First-principles data

Compound; Case; Theory; Remark; Result
amorphous InGaZnO4 with a low mass density of 5.53 g cm⁻³; O atom (neighbours Zn at 1.84 Å (which has 4 O), Zn at 1.87 Å (4 O), In at 2.11 Å (5 O)), defect-free, quenched sample 3, 1 eV broadening, energy scale calibrated to ZnO's measured peak; LAK with a full core hole on r2SCAN geometries; "such values missed their lab check; a learned potential made the glass"; "X-ray absorption onset E_onset at the O K edge (0.25 Mb criterion) 531.38 eV; centre of gravity of the oxygen K-edge X-ray absorption spectrum over 528–548 eV 538.64 eV; X-ray absorption peak energy Ep (O K edge, 1st of 5 peaks) 533.1 eV; O K-edge absorption peak energy (2nd of 5 peaks) 536.6 eV; O K-edge photoabsorption peak location (no. 3 of 5) 538.8 eV; energy position of peak 4 of 5 in the O K-edge X-ray absorption near-edge structure 544.4 eV"
amorphous SiO2 with 4.1 OH per nm²; "reaction Ru(PhEt)(Et-chd) → Ru(PhEt)* + Et-chd (Ru(PhEt)(Et-chd) = (1-ethyl-1,4-cyclohexadiene)(ethylbenzene)ruthenium) at a full inhibitor layer of (dimethylamino)trimethylsilane (bound by SiMe3(NMe2) + H* → SiC3H9* + C2H7N; 2.8 per nm²), 1.45 nm² cell"; optB88-vdW//r2SCAN+rVV10; "not checked against measurements; a higher saddle may lie on the way; from a constrained structure, not a true saddle; one patch of a glass that a learned potential made; the constraint may raise the top; the slab has a lower form; the top is only rough"; "transition-state energy referenced to the reactants at infinite separation 3.16 eV; change in transition-state energy due to the inhibitor (inhibited − uninhibited, most favorable site on each) 3.19 eV"